Calculations on the manganese tin fluoride MnSnF6 (space group P-1) with HISS yield a largest spin moment on one atom of 4.497 μB.
Calculations on the sodium lithium magnesium selenide NaLiMgSe2 (space group I-4m2) with DFT (PBEsol) yield a mean electron effective mass of 0.20 electron masses.
With r2SCAN meta-GGA, we obtain for Mg2Cu3S4Te (space group R3m) (-1.5% uniaxial strain along [0001]) a mean transverse strain of 0.460 %.
Calculations on the calcium yttrium oxide CaY2O4 (space group Cmcm) with DFT (PBEsol) yield a mean electronic relative permittivity of 4.215 and a long-wavelength refractive index (mean over directions) of 2.053.
Calculations on intermetallic Nb3Zn (space group Pm-3n) with PET-OMat-S (machine-learned potential) yield a volume of 17 Å³ per atom.
Calculations on the titanium tungsten germanide TiWGe (space group P4/nmm) with PET-OMAD-S (machine-learned potential) (remark: doubtful: the cell is unstable against strain in DFT) yield an elastic constant C11 of 132.8 GPa, an elastic constant C12 of 277.3 GPa, an elastic constant C13 of 121.0 GPa, an elastic constant C33 of 370.8 GPa and an elastic constant C44 of 63.09 GPa.
Calculations on rutile SnO2 (space group P42/mnm) (+1.2% biaxial strain in the (110) plane) with PBEsol on HSE06 bands with spin–orbit coupling yield an electron mobility at 300 K (mean over directions) of 409.1 cm²/(V s), an electron mobility at 300 K (in the strained plane, on average) of 434.4 cm²/(V s) and an electron mobility at 300 K (normal to the strained plane) of 358.6 cm²/(V s). In experiments on unstrained SnO2 (rutile, P42/mnm), the electron mobility is 240 cm²/(V s) (single crystal, 300 K, Hall mobility).
With HSE06 hybrid DFT, we obtain for Cs2SeI4 (space group I4/mmm) (-1.2% biaxial strain in the (001) plane) a lowest optical phonon at the zone centre (negative if imaginary) of 17.75 cm⁻¹.